InGaS3 (R-3), -0.75% uniaxial strain along [0001] by GGA-PBE → mean atomic volume 20.7 Å³ per atom
CuPt-ordered GaAlAs2, +2.4% biaxial strain in the (0001) plane by SCAN → mean atomic volume 23.7 Å³ per atom
ZrHfSe4 (P4/mmm) by PET-OMat-S (machine-learned potential) → mean atomic volume 23.8 Å³ per atom
Ti4ZnPbC2 (P-6m2), -1% uniaxial strain along [11-20] by MACE-MPA-0 (machine-learned potential) → mean atomic volume 14.7 Å³ per atom